First-principles data

We ran SevenNet-0 (machine-learned potential) on AgAlPdPt (I4/mmm) and found that its cell volume per atom is 15.5 A^3/atom.